{"formula": "decomposition of surface-bound RhCl(CO)₂ to surface-bound Rh(CO)₂ and Cl on Rh(111) with 7.9 coadsorbed CO per nm²", "case": "1.01 nm² cell", "xc": "rev-vdW-DF2", "remark": "the barrier may be too high, as the path starts above the reactants' lowest state; the layer rearranges into a higher form than its reference, and a lower one may exist", "Rh–Cl distance in the transition state, breaking bond [Å]": 2.84, "absolute value of the transition-state imaginary frequency, frozen slab [1/cm]": 29, "net adsorbate charge at the transition state from Bader analysis [e]": -0.01, "ΔE_ZPE‡ for the forward reaction [eV]": -0.02}